Computed values

Formula	Space group	Theory	Formation energy per atom [eV per atom]	observed
Cs2CO3	P21/c, no. 14	PET-MAD (a learned potential that was trained on r2SCAN), at its own relaxed structure and not DFT's	-1.89	formation enthalpy -1119 kJ/mol (298 K)